crystal  symmetry  theory  remark  G_H [GPa]  Hill Young's modulus E_H [GPa]  elastic stiffness coefficient c11 [GPa]  elastic stiffness coefficient c12 [GPa]  elastic stiffness coefficient c13 [GPa]  elastic stiffness coefficient c33 [GPa]
Cd8Pt  I4/mmm  PET-OMAD-S (machine-learned potential)  doubtful: the cell is unstable against strain in DFT  13.16  37.48  97.35  83.26  70.99  98.86